Computed values

Task: estimate the r²SCAN result for YPdSb2 (space group #129).
Answer: V/N 23.5 Å³ per atom

Task: estimate the r²SCAN+rVV10 result for BaGdAuSe2S (space group Cmcm).
Answer: average volume of barium atoms by Bader partitioning 26.0 Å3, average volume of gadolinium atoms by Bader partitioning 16.8 Å3, average volume of gold atoms by Bader partitioning 22.9 Å3, average volume of selenium atoms by Bader partitioning 31.5 Å3 and average volume of sulfur atoms by Bader partitioning 24.7 Å3